DFT results

- O-vacancy defect near the interface of an amorphous Al2O3 film on amorphous SiO2, z = 5.2 Å into a-Al2O3 (z = 0 at interface 1), bonding neighbors: 4 Al: DFT-HSE06 (remark: one site in one model; a metastable level; the glass itself may hold the carrier; this method missed its lab check) transition level above valence band of amorphous Al2O3 (0/-1) 5.33 eV, transition level below conduction band of amorphous Al2O3 (0/-1) 0.10 eV, transition level above valence band of amorphous SiO2 (0/-1) 5.85 eV, transition level below conduction band of amorphous SiO2 (0/-1) 1.62 eV